Calculated properties

Ba2Tc2O11P2 (No. 166) by DFT-HSE06 => highest magnetic moment on any atom 1.33 μ_B, saturation magnetisation μ_0M_s 0.00 T
NiPtF6 (Fm-3m) by DFT-r2SCAN => highest magnetic moment on any atom 1.68 μ_B, saturation magnetisation μ_0M_s 0.00 T, E(lowest non-FM order) − E(FM) -27 meV per magnetic atom [experimental value: NiPtF6 (phase not stated): saturation moment per atom = 0.138 μB (4.2 K)]
BiAlMnSc2 (No. 129) by r²SCAN+rVV10 => highest magnetic moment on any atom 3.67 μ_B, saturation magnetisation μ_0M_s 0.00 T, absolute DOS spin polarization at E_F 0.00 %, E(lowest non-FM order) − E(FM) -140 meV per magnetic atom
RhPtCa2F8 (No. 12) by DFT-HSE06 => highest magnetic moment on any atom 0.45 μ_B, saturation magnetisation μ_0M_s 0.00 T
Ga3ZnMn4 (No. 5) by DFT-r2SCAN (remark: the magnetic order is undecided) => highest magnetic moment on any atom 3.56 μ_B, saturation magnetisation μ_0M_s 0.00 T, absolute DOS spin polarization at E_F 0.00 %, E(lowest non-FM order) − E(FM) -100 meV per magnetic atom
NbCuCO5 (No. 15) by r²SCAN+rVV10 => highest magnetic moment on any atom 0.70 μ_B, saturation magnetisation μ_0M_s 0.03 T, E(lowest non-FM order) − E(FM) -37 meV per magnetic atom
Rh2K3 (No. 2) by DFT-r2SCAN (remark: the magnetic order is undecided) => highest magnetic moment on any atom 0.25 μ_B, saturation magnetisation μ_0M_s 0.02 T, absolute DOS spin polarization at E_F 9 %, E(lowest non-FM order) − E(FM) 0.0 meV per magnetic atom
Fe2GeO5 (No. 58) by DFT-HSE06 => highest magnetic moment on any atom 3.99 μ_B, saturation magnetisation μ_0M_s 0.00 T, E(lowest non-FM order) − E(FM) -119 meV per magnetic atom
RuAl2MgO6 (No. 148) by DFT-r2SCAN => highest magnetic moment on any atom 1.13 μ_B, saturation magnetisation μ_0M_s 0.00 T
CrCu4Se5 (No. 166) by r²SCAN+rVV10 (remark: the magnetic order is undecided) => highest magnetic moment on any atom 2.97 μ_B, saturation magnetisation μ_0M_s 0.17 T, absolute DOS spin polarization at E_F 8 %, E(lowest non-FM order) − E(FM) 0.0 meV per magnetic atom
Bi2Ni4S (No. 123) by r²SCAN+rVV10 (remark: the magnetic order is undecided) => highest magnetic moment on any atom 0.37 μ_B, saturation magnetisation μ_0M_s 0.00 T, absolute DOS spin polarization at E_F 0.00 %, E(lowest non-FM order) − E(FM) -2 meV per magnetic atom
Al2CoMn (No. 123) by DFT-r2SCAN => highest magnetic moment on any atom 2.89 μ_B, saturation magnetisation μ_0M_s 0.60 T, absolute DOS spin polarization at E_F 10 %, E(lowest non-FM order) − E(FM) 58 meV per magnetic atom
Sn3Ba3N4 (No. 14) by DFT-r2SCAN => highest magnetic moment on any atom 0.22 μ_B, saturation magnetisation μ_0M_s 0.00 T, absolute DOS spin polarization at E_F 0.00 %
TiRuO4 (I41md) by r²SCANh => highest magnetic moment on any atom 1.08 μ_B, saturation magnetisation μ_0M_s 0.00 T, E(lowest non-FM order) − E(FM) -130 meV per magnetic atom
Mo3NiTe3 (No. 12) by r²SCAN+rVV10 => highest magnetic moment on any atom 0.79 μ_B, saturation magnetisation μ_0M_s 0.00 T, absolute DOS spin polarization at E_F 0.00 %, E(lowest non-FM order) − E(FM) -20.1 meV per magnetic atom
Ti3GaO6 (No. 1) by r²SCAN+U (remark: the magnetic order is undecided) => highest magnetic moment on any atom 0.69 μ_B, saturation magnetisation μ_0M_s 0.10 T, E(lowest non-FM order) − E(FM) -1 meV per magnetic atom
Ni2Mn2SiAs (No. 174) by DFT-r2SCAN => highest magnetic moment on any atom 3.58 μ_B, saturation magnetisation μ_0M_s 0.00 T, absolute DOS spin polarization at E_F 0.00 %, E(lowest non-FM order) − E(FM) -9 meV per magnetic atom
MnNi2 (Immm) by r²SCAN+rVV10 => highest magnetic moment on any atom 3.46 μ_B, saturation magnetisation μ_0M_s 0.00 T, absolute DOS spin polarization at E_F 0.00 %
LaFeSnO5 (Pna21) by r²SCAN+U+rVV10 => highest magnetic moment on any atom 3.97 μ_B, saturation magnetisation μ_0M_s 0.00 T, E(lowest non-FM order) − E(FM) -86 meV per magnetic atom
ThCoCl6 (No. 52) by r²SCAN+U+rVV10 => highest magnetic moment on any atom 2.60 μ_B, saturation magnetisation μ_0M_s 0.00 T, E(lowest non-FM order) − E(FM) -1 meV per magnetic atom
Hf8MnB18 (R-3m) by DFT-r2SCAN => highest magnetic moment on any atom 3.56 μ_B, saturation magnetisation μ_0M_s 0.16 T, absolute DOS spin polarization at E_F 35 %, E(lowest non-FM order) − E(FM) 52 meV per magnetic atom
GaRuNbO6 (P-1) by DFT-r2SCAN => highest magnetic moment on any atom 1.04 μ_B, saturation magnetisation μ_0M_s 0.00 T
RuSc2FeTe6 (No. 148) by r²SCAN+rVV10 => highest magnetic moment on any atom 3.15 μ_B, saturation magnetisation μ_0M_s 0.00 T, absolute DOS spin polarization at E_F 0.00 %
Cs33Ti9O34 (R3) by r²SCAN+U => highest magnetic moment on any atom 0.01 μ_B